transition-state theory on r2SCAN+rVV10 run on clean (0001) facet of Ru, tricarbonyl(trimethylenemethane)ruthenium adsorbed on a full inhibitor layer of p-toluidine (bound by toluidine → C7H8N* + ½ H2; 1.9 per nm²), cell footprint 1.57 nm², gas pressure set to 10 Pa (remark: not checked against measurements; it binds more strongly between the inhibitors; rates may be too high at low temperature; with estimated vibrations) finished: log10 of the equilibrium fractional coverage by the intact molecule, ignoring reactions (250 °C) = -8.7
ωB97M-V//r2SCAN+rVV10 run on OH-terminated amorphous HfO₂ (6.7 OH nm⁻²), reaction O-H* + Hf(OiPr)4 → O-Hf(OiPr)3* + iPrOH (Hf(OiPr)4 = tetraisopropoxohafnium), slab cell with a surface area of 2.39 nm² (remark: not checked against measurements; one patch of a glass that a learned potential made) finished: reaction energy (from the separated reactants to the adsorbed products) = -2.95 eV, reaction energy (from the separated reactants to the separated products) = -2.01 eV, reaction energy (from the separated reactants to the separated products, with the surface annealed) = -2.12 eV, desorption energy of the gaseous product = 0.94 eV
transition-state theory on rev-vdW-DF2//r2SCAN+rVV10 run on amorphous Si₃N₄ with surface densities of 4.3 NH₂ and 4.3 NH per nm², tetrakis(dimethylamido)hafnium adsorbed on a full inhibitor layer of benzoic acid (bound by PhCOOH + NH2* → C7H5O2* + NH3; 4.3 per nm²), cell footprint 1.16 nm², gas pressure set to 10 Pa (remark: not checked against measurements; one patch of a glass that a learned potential made; the slab has a lower form; with estimated vibrations) finished: log10 of the equilibrium fractional coverage by the intact molecule, ignoring reactions (250 °C) = -9.7
transition-state theory on HSE06-D3(BJ)//r2SCAN+rVV10 run on amorphous MoO3 with 4.1 OH per nm² (a model of molybdenum's native oxide), reaction O-H* + Ru(cymene)(chd) → O-Ru(chd)(cymene·H)* (Ru(cymene)(chd) = (1,3-cyclohexadiene)(p-cymene)ruthenium), 1.46 nm² cell, gas at 10 Pa (remark: r2SCAN+rVV10 missed its lab check on sticking probabilities; a lower path may exist; a spin crossing wasn't calculated; a structure isn't fully relaxed; its electronic state is in doubt; one patch of a glass that a learned potential made; with estimated vibrations) finished: log10 of the rate constant of the reaction from the adsorbed state in s⁻¹ (250 °C) = -4.6